Computed values

When Sn3Ge5 in P-4m2 (+1.5% biaxial strain in the (110) plane) is calculated with MVS, the computed Eg is 0.4 eV. We ran DSH on Co4P4SeS3 in R3, rhombohedral (+2.4% equibiaxial strain in (10-10)) and found that its computed direct gap Eg,dir is 2.341 eV. When ZrSrO2Se in P4mm, tetragonal is calculated with PET-OMAD-S (machine-learned potential), the lowest optical phonon frequency at Γ (imaginary shown as negative) is 104.1 cm⁻¹, the κl,avg (300 K) is 9.876 W/mK, the lattice thermal conductivity perpendicular to the c axis at 300 K is 11.77 W/mK, the lattice thermal conductivity κL along c at 300 K is 6.091 W/mK and the average lattice thermal conductivity of the isotopically pure crystal at 300 K is 10.05 W/mK. When GaAlN2 in R3m (-1% biaxial strain in the (0001) plane) is calculated with B3LYP, the computed Eg is 4.6 eV.